DFT results

| Formula | Case | Theory | Remark | Harmonic wavenumber [cm-1] |
|---|---|---|---|---|
| SiO$_2$(101) (α-cristobalite, 4.9 single silanols/nm²) | gain peak (mostly the O-H stretch of OH bonded to Hf and Si) in the infrared difference spectrum (after less before, reacting groups only, field normal to the surface, 20 cm-1 line width) of the step Hf-O-H* + SiH3(NiPr2) → Hf-O-SiH3* + HNiPr2 (earlier: HfCl4 binds at O-H and loses Cl as HCl, then H2O replaces the grafted group's Cl with OH, releasing HCl (three times)), simulation cell of 1.6 nm² | r²SCAN+rVV10 | such values missed their lab check in r2SCAN+rVV10; the product may have lower forms | 3703 |
| otherwise H-terminated Si(110) | band of the Si-Si stretch of SiH3 bonded to Si (mixed with the motion of the slab's own bonds; Si-Si stretch of SiH2 bonded to two Si; one mode per cell) at the reacting site after the step Si2H6(g) → Si2H5* + H* (at two bonded surface atoms (bare Si and bare Si)), simulation cell of 1.3 nm² | rev-vdW-DF2 | the product may have lower forms; less sure, as it couples to atoms that were held | 370 |